Simulation summary

compound  system  method  remark  isotropic component of the tin-119 hyperfine tensor [MHz]  A_dip(¹¹⁹Sn) (A∥ = A_iso + 2A_dip) [MHz]
rutile stannic oxide  Cd replacing Sn (Cd(Sn)), charge -1, spin 1/2, about C2h symmetry, nucleus: Sn with 6 O at 1.99 to 2.08 Å, 2.04 Å from the atom with the most spin, mean of 2 alike  r2SCAN on HSE06 geometries  the isotropic part lacks core polarization  151  0.96